Computed values

[HSE06] CrWTa4 [P4/mmm], neutral Cr monovacancy, 24-atom simulation cell, with respect to the elemental phases (remark: doubtful: it includes the strain energy of another functional's geometry): formation enthalpy = 1.6 eV